DFT results

Q: What does PET-OMat-S (machine-learned potential) give for CaNi5AlGa [Cmcm]?
A: The volume is 13.3 Å³ per atom.

Q: What does DFT (r2SCAN) give for CuVAl [I4mm]?
A: The volume is 13.1 Å³ per atom.

Q: What does MACE-MPA-0 (machine-learned potential) give for Sr2BaBN3 [P4/mmm]?
A: The formation energy is -0.90 eV per atom.

Task: estimate the rVV10 result for CIN [R3m] (at 1 GPa).
Answer: electron effective mass 0.89 electron masses

Q: What does PBEsol+DMFT give for FeIr2Co [Pmmn] (-1% isotropic strain within the (001) plane)?
A: The largest lasting moment of a d shell in the paramagnet is 1.133 μB, the largest instantaneous moment of a d shell is 2.085 μB and the mass enhancement of the quasiparticles is 1.875.

Task: estimate the DFT (r2SCAN) result for Pd5Ag2Cu2Sn3 [Imm2] (-2.4% [001] uniaxial strain).
Answer: volume 16.2 Å³ per atom

Task: estimate the DFT (LDA) result for InSbF6 [C2/m] (+1.5% [100] uniaxial strain).
Answer: hole mass (harmonic mean over directions) 1.018 m_e

Q: What does WC give for B2 HfRu [Pm-3m]?
A: The calculated band gap is 0.00 eV.

Q: What does hybrid DFT (HSE06) give for SrB2PbO6 [R-3]?
A: The formation energy is -2.25 eV per atom.

Q: What does GW (G0W0@HSE06) give for Y2ScGaO6 [R-3]?
A: The onset of strong absorption (10 per μm) is 7.276 eV, the reflectance at 589 nm is 10.47 %, the refractive index at 589 nm is 1.957, the extinction coefficient at 589 nm is 0.000, the refractive index at 193 nm is 2.376 and the extinction coefficient at 193 nm is 0.000.

Task: estimate the DFT (r2SCAN) result for LaMoN3 [P21/m] (+1% isotropic strain within the (001) plane).
Answer: volume 17.0 Å³ per atom

Q: What does optB88-vdW give for Zr3Ta3Si4 [Amm2] (remark: doubtful: it includes the strain energy of another functional's geometry)?
A: The formation energy is -0.71 eV per atom.

Q: What does r2SCAN+D4 give for CO2 [Pnma] (at 3 GPa)?
A: The calculated smallest direct gap is 7.514 eV.

Q: What does DFT (r2SCAN) give for Sr4CaZn [P4/mmm] (-2.4% isotropic strain within the (001) plane)?
A: The strain normal to the (001) plane is 1.864 %.

Task: estimate the DFT (r2SCAN) result for InCr4NiSe8 [F-43m] (+1.5% [001] uniaxial strain).
Answer: spin polarisation near the Fermi level -60.96 %, largest spin moment on one atom 3.075 μB and uniaxial stress, positive in tension 0.494 GPa

Q: What does DFT (r2SCAN) give for Yb4Sb2O [I4/mmm]?
A: The onset of strong absorption (10 per μm) is 1.956 eV, the reflectance at 589 nm is 31.57 %, the refractive index at 589 nm is 3.432, the extinction coefficient at 589 nm is 0.648, the refractive index at 193 nm is 1.437 and the extinction coefficient at 193 nm is 1.841.

Q: What does PET-OMat-S (machine-learned potential) give for La2Ru2SnSi [P4mm]?
A: The volume is 23.6 Å³ per atom.

Task: estimate the r2SCAN+D3(BJ) result for C14H10Sb4 [P-1].
Answer: formation energy 0.16 eV per atom

Task: estimate the LAK result for Hf3Ir2PdGaAl2 [Amm2].
Answer: reflectance at 589 nm 53.69 %, refractive index at 589 nm 3.664, extinction coefficient at 589 nm 3.145, refractive index at 193 nm 1.713 and extinction coefficient at 193 nm 2.458

Q: What does DFT-PBEsol give for V5S8 (pentavanadium octasulfide) [C2/m] (+0.5% isotropic strain within the (100) plane)?
A: The volume is 15.7 Å³ per atom.

Task: estimate the hybrid DFT (HSE06) result for In7GaP5Sb3 [R3m].
Answer: calculated band gap 0.00 eV

Q: What does TM give for LaMn2Si2C [P4/mmm] (antiferromagnetic order between adjacent (001) planes) (remark: doubtful: it includes the strain energy of another functional's geometry)?
A: The energy relative to the ferromagnetic start is -0.17 meV per Mn atom.

Task: estimate the TPSSh result for C10H10O4S2 [P-1].
Answer: calculated band gap 3.73 eV

Q: What does hybrid DFT (HSE06) give for Ba3MnBi2O9 [P-3m1]?
A: The formation energy is -1.89 eV per atom.

Q: What does hybrid DFT (HSE06) give for Mn3ZnC2 [P63/mmc] (spins ferromagnetic)?
A: The density of states within about 0.4 eV of the Fermi level is 0.277 states/eV per atom, the spin polarisation near the Fermi level is 7.82 % and the largest spin moment on one atom is 3.118 μB.

Q: What does DFT-PBEsol give for Fe2PtNi5 [Cmmm] (+1.5% isotropic strain within the (001) plane)?
A: The magnetic moment is 1.18 μB per atom.

Q: What does AM05 give for K3Nb2S11 [C2/c] (remark: doubtful: the differences between the cells may be largely numerical noise or rounding)?
A: The electron effective mass is 3.23 electron masses.

Task: estimate the DFT (r2SCAN) result for Mn2Ga3 [P4/m] (treated as non-magnetic).
Answer: volume 12.9 Å³ per atom

Task: estimate the MACE-MPA-0+D3(BJ) (machine-learned potential) result for orthorhombic SiSe2 [Ibam] (-3% biaxial strain in the (001) plane).
Answer: lowest optical phonon at the zone centre (negative if imaginary) 51.69 cm⁻¹

Task: estimate the DFT-PBEsol result for Cu4Al [P213] (+1% isotropic strain within the (110) plane).
Answer: calculated band gap 0.00 eV

Task: estimate the DFT-PBEsol result for CdHfN2 [P3m1] (remark: doubtful).
Answer: static dielectric constant 35.6

Task: estimate the DFT-PBEsol result for Cd5BeS5Te [P3m1].
Answer: volume 24.5 Å³ per atom